First-principles data

According to r2SCAN, the interface between Al3Ir and amorphous ZrO2 (remark: a learned potential made the glass) has a work function of the metal surface exposed by separating the interface of 4.094 eV and a rigid work of separation of 2.300 J m-2. According to r²SCAN+rVV10, cubic GaN(110) grown on Dy2O3(110) has a work of interfacial separation of 1.69 J m-2, a shortest distance across the interface of 1.86 Å and an interface dipole of 2.30 eV. At the r²SCAN with HSE06 band edges level, Ga2AsP(001) contacted by Hf2Au (remark: this method failed its lab check) shows an electron barrier height of 0.68 eV and a hole barrier height of 1.13 eV. At the r²SCAN+rVV10 with HSE06 band edges level, WSi2(101)/Zn2SnO4(100) [spinel (110)] (remark: this method failed a lab check: a barrier's change between two metals on one substrate) shows an electron barrier height of 1.46 eV and a hole barrier height of 1.36 eV.